Simulation summary

Pb₄MgSeTe₄ (space group I4/mmm)
functional: GFN1-xTB (tight binding)
Hill-averaged shear modulus G_H: 41.55 GPa
Hill Young's modulus E_H: 107.1 GPa
elastic constant C11: 140.0 GPa
elastic constant C12: 115.8 GPa
elastic constant C13: -1.50 GPa
elastic constant C33: 254.8 GPa

Ba₂WCuO₆ (space group I4/mmm), -1% (001) biaxial strain
functional: DFT (r2SCAN)
net magnetization: 0.10 μB/atom

Ba2IrO4 (space group I4/mmm), -2% biaxial strain in the (001) plane
functional: DFT (PBEsol)
N(E) within ~0.2 eV of E_F: 0.484 states/eV per atom
strain energy E_s: 13.04 meV atom⁻¹
mean in-plane stress σ_∥ (positive = tensile): -7.276 GPa

Ga3Al5PAs7 (space group R3m)
functional: hybrid DFT (HSE06)
a-axis lattice constant: 3.995 Å
c-axis length: 78.27 Å
ρ: 4.142 g/cm^3
mean nearest-neighbour (NN) spacing: 2.439 Å
minimum first-shell distance around Ga: 2.375 Å
d_max from Ga to its first coordination shell: 2.460 Å

tin(IV) sulfide (SnS₂) (space group P2₁/c), -3% biaxial strain parallel to (100), zero out-of-plane strain
functional: HSE06+D3
calculated E_gap: 3.02 eV
measured: unstrained SnS2 (2H, P-3m1): band gap = 2.2 eV (indirect)

Pt₁₆ZrBi (space group C2/m)
functional: PET-OMat-S (machine-learned potential)
Hill-averaged shear modulus G_H: 50.08 GPa
Hill Young's modulus E_H: 139.3 GPa
Poisson's ratio (Hill): 0.390
v_L (polycrystal): 3.793 km s⁻¹
transverse elastic wave velocity in the polycrystal: 1.609 km s⁻¹
Debye temperature from elastic wave velocities: 213.5 K

Be₄Mg₂SeTe₅ (space group Cm)
functional: DFT (r2SCAN)
enthalpy of formation: -0.68 eV per atom

YTaGe (space group I4/mmm)
functional: PET-MAD-S 1.6 (machine-learned potential)
K_0: 89 GPa

tetragonal zinc orthotitanate
functional: HSEsol
calculated direct band gap: 4.128 eV
measured: Zn2TiO4 (cubic inverse spinel, Fd-3m): optical gap = 3.56 eV (direct Tauc plot, phase assigned within multiphase powder, diffuse reflectance Tauc plot)

vanadium-gallium (V₃Ga) (space group P6₃/mmc)
functional: hybrid DFT (HSE06)
calculated E_gap: 0.00 eV
measured: V3Ga (β, Cr3Si type, Pm-3n): band gap = 0 eV (a metal, no gap)

Rb₃NaAu₂P₂ (space group Pm)
functional: PBEsol+D3(BJ)
average electron effective mass: 0.35 m_0

AlGaV2O8 (space group Cm), on the lattice of AlGaNb2O8
functional: DFT (r2SCAN)
remark: doubtful
average electron effective mass: 3.15 m_0

MgNa₂SnTe₄ (space group I-4)
functional: DFT (r2SCAN)
remark: doubtful: it relaxed to a cell whose proportions differ from the given one's by over 8%
lowest optical phonon frequency at Γ (imaginary shown as negative): 34.43 cm^-1
mean high-frequency relative permittivity: 5.320
zero-frequency electronic refractive index (directional average): 2.306

LaAuCu2 (space group Amm2)
functional: BLYP
volume: 20.5 Å³ per atom

MgMn₅Te₆ (space group P3m1)
functional: DFT (r2SCAN)
volume: 32.7 Å³ per atom

MgScAl₆ (space group P4/mmm), +1% (001) biaxial strain
functional: PET-OMAD-S (machine-learned potential)
strain energy E_s: 1.391 meV atom⁻¹
mean in-plane stress σ_∥ (positive = tensile): 1.284 GPa